Calculated properties

We ran HSE06 on Zn2HfO4 in P4122 and found that its magnetization M is 0.00 μ_B/atom. We ran r²SCAN+rVV10 on LiSnF₃ in P2₁/c, no. 14 and found that its shear modulus μ is 14 GPa and its Young's modulus (Y) is 36 GPa. We ran r2SCAN on the (201) surface of Ag₂CdSiSe₂S₂ in C2, no. 5 and found that its surface energy per unit area is 0.39 J m⁻². We ran r2SCAN on Gd₂H₄S in R3̄m, no. 166 and found that its density is 6.73 g/cm3, its energy relative to the most stable decomposition products is -23 meV atom⁻¹ and its cohesive energy is 4.06 eV/atom.